We ran DFT-PBEsol on tetragonal InPdTi$_{2}$ [I4/mmm] and found that its D$_{calc}$ is 7.92 g/cm^3, its formation energy with respect to competing phases is 40 meV/atom and its N(E$_{F}$) is 1.16 per eV per atom. When orthorhombic Ti$_{2}$Li$_{2}$K$_{3}$F$_{11}$ [Immm] is calculated with r²SCAN+U, the D$_{calc}$ is 2.83 g/cm^3 and the formation energy with respect to competing phases is 34 meV/atom. We ran r²SCAN+rVV10 on hexagonal VMn$_{2}$Te$_{5}$ [P$\bar{6}$m2] and found that its D$_{calc}$ is 6.32 g/cm^3, its formation energy with respect to competing phases is 112 meV/atom, its atomization energy per atom is 3.44 eV atom⁻¹ and its N(E$_{F}$) is 0.44 per eV per atom. When Mn2NF [Cmcm] is calculated with DFT (r2SCAN), the D$_{calc}$ is 4.97 g/cm^3, the formation energy with respect to competing phases is 70 meV/atom, the atomization energy per atom is 4.41 eV atom⁻¹ and the N(E$_{F}$) is 0.25 per eV per atom. We ran r²SCAN+rVV10 on triclinic CdBr$_{2}$Cl$_{3}$ [P$\bar{1}$] and found that its D$_{calc}$ is 3.68 g/cm^3, its formation energy with respect to competing phases is 51 meV/atom and its atomization energy per atom is 2.08 eV atom⁻¹. We ran r²SCAN+rVV10 on orthorhombic Mg$_{3}$O$_{2}$S [Pmm2] and found that its D$_{calc}$ is 2.69 g/cm^3, its formation energy with respect to competing phases is 89 meV/atom and its atomization energy per atom is 4.87 eV atom⁻¹. We ran r²SCAN+U on orthorhombic Ni$_{2}$WO$_{6}$ [Pbcn] and found that its D$_{calc}$ is 6.75 g/cm^3 and its formation energy with respect to competing phases is 136 meV/atom. When RuSbS [P21/c] is calculated with r²SCAN+rVV10, the D$_{calc}$ is 7.70 g/cm^3, the formation energy with respect to competing phases is -36 meV/atom and the atomization energy per atom is 4.74 eV atom⁻¹. Experiment gives it a density of 7.76 g/cm³ (arsenopyrite type, 298 K, X-ray density).